{"compound": "rhombohedral LaAlO₃", "system": "Y_Al", "method": "r2SCAN", "net atomic charge of Y from Bader analysis, defect charge state 0 [e]": 2.12}
{"compound": "rhombohedral BaTiO₃", "system": "Y_Ti", "method": "r2SCAN", "net atomic charge of Y from Bader analysis, defect charge state +1 [e]": 2.19, "net atomic charge of Y from Bader analysis, defect charge state -1 [e]": 2.17}